DFT results

a (111) superlattice of rock-salt MgO and CaO, 3 and 1 cation planes in turn, stress-free | r²SCAN+rVV10 (remark: not checked against measurements) | energy referenced to 0.75 MgO and 0.25 CaO in the rock-salt structure: 149.6 meV per formula unit